Calculated properties

We ran DFT-PBEsol on CdIn2Se2S2 (space group C2) and found that its reciprocal of the direction-averaged inverse hole effective mass is 0.276 m0 and its mixing enthalpy with respect to I-4 CdIn2Se4 and I-4 CdIn2S4 is 2.141 meV per atom.
When KRbSn2O3 (space group R-3m) is calculated with GW (G0W0@PBE), the theoretical energy band gap is 2.04 eV.
When K2PdH4 (space group I4/mmm) is calculated with DFT-PBEsol, the calculated density is 2.495 g/cm3, the ⟨dNN⟩ is 1.979 Å, the lattice constant a is 5.760 Å, the lattice constant c is 7.567 Å and the mean K–neighbor distance (8 nearest neighbors) is 2.807 Å.
We ran SCAN on a neutral Ba vacancy (site 2 of 2) in Ba3HfNb2O9 (space group P4/mmm) (30-atom cell) (remark: doubtful: the average over energy may be far from the value at the Fermi level itself, and can even change the other way) and found that its mean density of states in a window of roughly ±0.4 eV centred on EF is 0.170 states/eV per atom.
When Sr3P4 (space group Fdd2) is calculated with HSE06@PBE, the theoretical minimum direct band gap is 1.703 eV.
We ran SCAN on the YScN2(100) surface (space group P4/nmm) (10.1 Å thick layer) (remark: doubtful: it includes the strain energy of another functional's geometry) and found that its surface energy per unit area is 2.40 J m⁻².
When CaCd3Ge (space group P4/nmm) is calculated with PET-MAD-S 1.6 (machine-learned potential), the formation energy per atom is -0.20 eV atom⁻¹.
We ran WC on CuOsO3 (space group R-3c) and found that its mean density of states in a window of roughly ±0.4 eV centred on EF is 0.706 states/eV per atom.
We ran DFT-PBE on the Heusler LiAg2Sn(110) surface (9.3 Å thick layer) and found that its theoretical energy band gap is 0.00 eV.
When the IrPd(11-20) surface (space group R-3m) (9.5 Å thick layer) is calculated with DFT-PBEsol, the mean density of states in a window of roughly ±0.2 eV centred on EF is 1.620 states/eV per atom.
When the HfRh3(111) surface (space group Pm-3m) (6.8 Å thick layer) is calculated with DFT-PBE, the mean density of states in a window of roughly ±0.2 eV centred on EF is 1.169 states/eV per atom.
When an isolated sheet of ordered Zr0.5Ti0.5Se2 (space group P2/m) (layer count 1) is calculated with DFT (LDA), the work function φ is 5.52 eV.